Within DFT-PBEsol, rhombohedral Sb (R-3m) (-1% uniaxial strain along [11-20]) is found to have a mean transverse strain of 0.348 %.

orthorhombic In$_{2}$TeS (Fmmm) was studied in DFT (LDA) (remark: doubtful: it includes the strain energy of another functional's geometry), where its formation energy equals -0.4 eV/atom.

An isolated sheet of MoSSe was studied in DFT (r2SCAN), where its electron effective mass equals 0.48 m_e.

Within DFT-PBE, trigonal AlCuCo (P3m1) is found to have a magnetic moment of 0.3 μB/atom.